amorphous In-Ga-Zn-O (In:Ga:Zn = 1:3:6), O atom (neighbours Ga at 1.86 Å (which has 4 O), Zn at 1.92 Å (3 O), Zn at 2.13 Å (4 O), In at 2.29 Å (6 O); 2.5 Å from the defect) at an O vacancy (charge +2; the missing O was bonded to 1 Ga and 3 Zn; nearest metals Zn at 2.2 Å, Ga at 2.5 Å, Zn at 2.6 Å, Zn at 2.7 Å and Zn at 3.4 Å); LAK on r2SCAN geometries (remark: such values missed their lab check; a learned potential made the glass); C_Q(¹⁷O) 2.73 MHz; ηQ 0.53
amorphous In-Ga-Zn-O (In:Ga:Zn = 2:2:1), O atom (bonded to 2 In, 1 Ga and 1 Zn at 1.88 to 2.26 Å), quenched structure 2, no defects; LAK on r2SCAN geometries (remark: such values missed their lab check; a learned potential made the glass); C_Q(¹⁷O) -2.18 MHz